Computed values

La3 O6 Y1 [#206], Y-on-La antisite ($\mathrm{Y_{La}}$)
functional: r²SCAN with HSE06 band edges
unpaired electrons (charge +2): 0.00
unpaired electrons (charge +1): 1
unpaired electrons (charge 0): 0.00

Ge4 Li4 Nd3 [#71], (011) face, terminated by LiNd over Ge
functional: r2SCAN
outer atoms move out from slab middle (Li): 0.11 Å
outer atoms move out from slab middle (Nd): -0.14 Å

Dy1 Mn6 Sn6 [#191], (10$\bar{1}$0) face, terminated by DyMn$_2$Sn$_2$ over 2 Sn
functional: r2SCAN
work function: 3.88 eV

ordered HgTe$_{0.5}$S$_{0.5}$ [#115], (100) face, terminated by HgS over HgTe
functional: r²SCAN+rVV10
work function: 5.24 eV

monoclinic Ga$_2$O$_3$, C–Si defect pair ($\mathrm{C_{O}}$–$\mathrm{Si_{Ga}}$)
functional: r2SCAN
remark: C_O–Si_Ga(+5) may not be converged
transition level above valence band (+5/+1): 1.14 eV

Bi5 K6 Zn1 [#59], (001) face, terminated by 2 Bi over K
functional: r²SCAN+rVV10
tensile surface stress averaged over directions: -0.2 N/m

shandite-type Pd$_3$Pb$_2$Se$_2$
functional: r2SCAN
energy of formation: -0.46 eV per atom

baddeleyite-type HfO$_2$, Pd in an interstitial position ($\mathrm{Pd_{i}}$)
functional: DD-RSH-CAM
zero phonon line (hole capture at charge +1): 3.53 eV
relaxation energy (hole capture at charge +1): 1.50 eV
mean phonon energy (hole capture at charge +1): 60 meV
lower bound on the Huang Rhys factor (hole capture at charge +1): 24.8
classical barrier to nonradiative capture (hole capture at charge +1): 0.69 eV
emission peak if radiative (hole capture at charge +1): 2.03 eV

Ag1 Au1 S4 Y2 [#187], (0001) face, terminated by half a plane of Ag over S
functional: r²SCAN+rVV10
surface energy: 0.39 J/m²

β-Si$_3$N$_4$, C–Mg defect pair ($\mathrm{C_{N}}$–$\mathrm{Mg_{Si}}$)
functional: HSE06
remark: C_N–Mg_Si can rearrange into a lower defect
binding energy (positive if they attract) (Fermi level at mid-gap): -1.55 eV
binding energy (positive if they attract) (Fermi level at the conduction band's bottom): -2.06 eV
binding energy (positive if they attract) (between neutral defects): 1.64 eV

α-AgI$_3$O$_8$, F-for-O substitution ($\mathrm{F_{O}}$), site 4c at 0.08 0.25 0.41, in equilibrium with the phases into which the crystal would decompose
functional: r²SCAN with HSE06 band edges
formation energy with Fermi level at valence band top (charge +1): -0.92 eV
formation energy with Fermi level at valence band top (charge 0): 1.23 eV
formation energy with Fermi level at valence band top (charge -1): 2.90 eV

beta-Y$_5$Mg$_{24}$, (211) face, terminated by Y over 2 Mg
functional: r2SCAN
work function: 3.25 eV

Al1 O3 Si1 [#162], F-for-O substitution ($\mathrm{F_{O}}$), in the growth that favours it most
functional: r²SCAN with HSE06 band edges
formation energy with Fermi level at valence band top (charge +1): -1.50 eV
formation energy with Fermi level at valence band top (charge 0): 2.76 eV
formation energy with Fermi level at valence band top (charge -1): 7.73 eV

Ge1 Se2 Zn1 [#160]
functional: r²SCAN+rVV10
exfoliation energy: 52.6 meV/Å²
exfoliation energy: 175 meV/atom
exfoliation energy without relaxing the layer: 64.0 meV/Å²
layer step in vacuum level: 2.54 eV
layer thickness between outermost nuclei: 4.75 Å

ilmenite-type TiSnO$_3$, interstitial Sn ($\mathrm{Sn_{i}}$)
functional: HSE06
remark: further charges may be stable
transition level above valence band (+2/+1): 1.23 eV
transition level below conduction band (+2/+1): 0.66 eV

CrB-type HfAl, (001) face, terminated by HfAl over HfAl
functional: r2SCAN
tensile surface stress averaged over directions: 1.9 N/m